Simulation summary

monoclinic AlIn2Cu3O6(1 0 0) surface [C2/m], 15.2 Å film by MACE-MPA-0+D3(BJ) (machine-learned potential) => specific surface energy 1.5 J m⁻²
monoclinic Ti2GeSi3(0 0 1) surface [P2/c], 4.3 Å film by PET-OMat-S (machine-learned potential) => specific surface energy 1.5 J m⁻²
alpha-Bi2O3 [P21/c], (010) surface, 8.1 Å film by MACE-MPA-0 (machine-learned potential) => specific surface energy 0.3 J m⁻²
wurtzite gallium antimonide(11-20) surface, 8.6 Å film by PBEsol => specific surface energy 0.5 J m⁻²
tetragonal TiWO4(1 0 0) surface [I-4m2], 3.9 Å film by r2SCAN (remark: doubtful: it includes the strain energy of another functional's geometry) => specific surface energy 1.0 J m⁻²
monoclinic Al2InPAs2(0 1 0) surface [Cm], 6.1 Å film by SevenNet-0+D3(BJ) (machine-learned potential) => specific surface energy 0.8 J m⁻²
beta-nickel monoaluminide(1 1 0) surface, 8.2 Å film by r2SCAN (remark: doubtful: it includes the strain energy of another functional's geometry) => specific surface energy 1.8 J m⁻²
rhombohedral Al2GaIn2P5(11-20) surface [R3m], 6.0 Å film by PET-MAD-S 1.6 (machine-learned potential) => specific surface energy 0.9 J m⁻²
monoclinic scandium oxide(1 0 0) surface [C2/m], 5.6 Å film by PBEsol => specific surface energy 0.9 J m⁻²
ZrSi2-type hafnium disilicide(0 0 1) surface, 9.1 Å film by PBEsol => specific surface energy 1.7 J m⁻²
hexagonal SnNaN(11-20) surface [P6_3mc], 10.0 Å film by vdW-DF-C09 (remark: doubtful: it includes the strain energy of another functional's geometry) => specific surface energy 1.1 J m⁻²
tetragonal Sn4PbSe5(1 0 0) surface [I4/mmm], 6.3 Å film by PBEsol => specific surface energy 0.5 J m⁻²
monoclinic In3AgNa2S6(0 1 0) surface [C2/m], 5.7 Å film by PET-OMAD-S+D3(BJ) (machine-learned potential) => specific surface energy 0.9 J m⁻²
BaSr4O5 [Immm], (010) surface, 7.8 Å film by MACE-MPA-0+D3(BJ) (machine-learned potential) => specific surface energy 0.7 J m⁻²
monoclinic Ni4Fe3(0 0 1) surface [C2/m], 5.8 Å film by SevenNet-0 (machine-learned potential) => specific surface energy 1.5 J m⁻²
trigonal HgCd2S2Te(11-20) surface [P3m1], 8.6 Å film by PET-OMAD-S (machine-learned potential) => specific surface energy 0.2 J m⁻²